DFT results

monoclinic ZrO2, space group P21/c, doped with scandium (6.25% of cation sites) and containing 1.56% compensating oxygen vacancies, in-plane cell vectors of the polar phase's (111) plane scaled by +1% biaxial strain, own orientation of lowest energy, one special quasi-random Zr30Sc2O63 cell / r²SCAN+rVV10 (remark: not checked against measurements) / relative energy with respect to the ferroelectric Pca2_1 film 25.1 meV per formula unit
monoclinic Hf0.5Zr0.5O2, space group P21/c, doped with scandium (6.25% of cation sites) and containing 1.56% compensating oxygen vacancies, in-plane cell vectors of the polar phase's (111) plane scaled by 0% biaxial strain, own orientation of lowest energy, one special quasi-random Hf15Zr15Sc2O63 cell / LDA (remark: not checked against measurements; the monoclinic phase is strongly distorted) / relative energy with respect to the ferroelectric Pca2_1 film 54.2 meV per formula unit
magnesium-doped HfO2 in the polar Pca2_1 phase, Mg on 3.12% of cation sites with compensating V_O on 1.56% of O sites, in-plane cell vectors of the polar phase's (001) plane scaled by +1% biaxial strain, own orientation of lowest energy, one special quasi-random Hf31MgO63 cell / PBEsol (remark: not checked against measurements) / relative energy with respect to the ferroelectric Pca2_1 film -5.5 meV per formula unit
tetragonal (P42/nmc) ZrO2 doped with 6.25 at.% Ge (cation basis), in-plane cell vectors of the polar phase's (001) plane scaled by +2% biaxial strain, own orientation of lowest energy, one special quasi-random Zr30Ge2O64 cell / r²SCAN+rVV10 (remark: this method missed its lab check; the tetragonal cell is distorted, and is tetragonal only on average) / relative energy with respect to the ferroelectric Pca2_1 film -15.2 meV per formula unit
lanthanum-doped Hf0.5Zr0.5O2 in the polar Pca2_1 phase, La on 6.25% of cation sites with compensating V_O on 1.56% of O sites, in-plane cell vectors of the polar phase's (111) plane scaled by 0% biaxial strain, own orientation of lowest energy, one special quasi-random Hf15Zr15La2O63 cell / r²SCAN+rVV10 (remark: not checked against measurements) / relative energy with respect to the ferroelectric Pca2_1 film 0.0 meV per formula unit
monoclinic (P21/c) HfO2 with Ti on 6.25% of the cation sites, clamped to the polar phase's (001) plane at -1% biaxial strain, in its own lowest orientation, one quasi-random Hf30Ti2O64 cell / r2SCAN (remark: not checked against measurements) / relative energy with respect to the ferroelectric Pca2_1 film -55.7 meV per formula unit
monoclinic Hf0.5Zr0.5O2, space group P21/c, doped with gallium (6.25% of cation sites) and containing 1.56% compensating oxygen vacancies, in-plane cell vectors of the polar phase's (001) plane scaled by +2% biaxial strain, own orientation of lowest energy, one special quasi-random Hf15Zr15Ga2O63 cell / HSE06 on r²SCAN+rVV10 geometries (remark: not checked against measurements) / relative energy with respect to the ferroelectric Pca2_1 film -88.7 meV per formula unit
tetragonal (P42/nmc) ZrO2 doped with 6.25 at.% Ti (cation basis), in-plane cell vectors of the polar phase's (001) plane scaled by -1% biaxial strain, own orientation of lowest energy, one special quasi-random Zr30Ti2O64 cell / HSE06 on r²SCAN+rVV10 geometries (remark: the same calculation in r2SCAN+rVV10 missed its lab check) / relative energy with respect to the ferroelectric Pca2_1 film 19.6 meV per formula unit